First-principles data

* Ru2B3 (P63/mmc), +2.25% shear strain between [11-20] and [0001]: DFT-LDA density of electronic states g(E) within roughly 0.2 eV on either side of the Fermi level 0.209 states/eV per atom